Simulation summary

Task: estimate the DFT-r2SCAN result for olivine-type Mn2GeSe4.
Answer: nearest neighbours (Ge–Se) 2.34 Å and nearest neighbours (Mn–Se) 2.64 Å